barium rhodium ruthenium oxide Ba$_{20}$RhRu$_{11}$O$_{48}$ (space group Pm, no. 6), 99Ru nuclear gamma resonance (NGR) spectrum / r²SCAN / average isomer shift relative to Ru metal 0.01 mm/s
barium aluminum ruthenium oxide Ba$_{20}$Al$_5$Ru$_7$O$_{44}$ (space group Pm, no. 6), 99Ru nuclear gamma resonance (NGR) spectrum / r²SCAN / average isomer shift relative to Ru metal -0.04 mm/s